DFT results

r2SCAN predicts that RbTb(SeO4)2 in P-3 has a Se–O nearest-neighbor distance of 1.61 Å, a Tb–O nearest-neighbor distance of 2.25 Å and a Rb–O nearest-neighbor distance of 3.19 Å. r2SCAN gives HfTiRuRh in P4mm a Ti–Ru nearest-neighbor distance of 2.69 Å, a Ti–Rh nearest-neighbor distance of 2.71 Å and a Hf–Ru nearest-neighbor distance of 2.78 Å. r²SCAN+rVV10 gives Sc5Se8 in C2/m a Sc–Se nearest-neighbor distance of 2.60 Å. r2SCAN predicts that La2MgZn3In4 in P-4m2 has a Zn–In nearest-neighbor distance of 2.58 Å, a Mg–In nearest-neighbor distance of 2.79 Å and a La–Zn nearest-neighbor distance of 3.41 Å. r2SCAN gives BaMoRuP2 in I-4m2 a Mo–P nearest-neighbor distance of 2.38 Å, a Ru–P nearest-neighbor distance of 2.38 Å and a Ba–P nearest-neighbor distance of 3.44 Å. r2SCAN predicts that Ti3Pd2Al3 in Pmmm has a Pd–Al nearest-neighbor distance of 2.70 Å, a Ti–Ti nearest-neighbor distance of 2.74 Å and a Ti–Al nearest-neighbor distance of 2.75 Å. r²SCAN+rVV10 gives C18H22N4O6 in P-1 a H–N nearest-neighbor distance of 1.02 Å, a H–O nearest-neighbor distance of 1.03 Å, a C–H nearest-neighbor distance of 1.08 Å, a C–O nearest-neighbor distance of 1.22 Å, a C–N nearest-neighbor distance of 1.33 Å and a C–C nearest-neighbor distance of 1.39 Å. r2SCAN gives HfTi2Rh in Immm a Hf–Rh nearest-neighbor distance of 2.74 Å and a Ti–Rh nearest-neighbor distance of 2.76 Å.